When cubic N4Sn3 (#220) is calculated with r2SCAN+D3(BJ)-ATM, the formation energy is 0.17 eV per atom.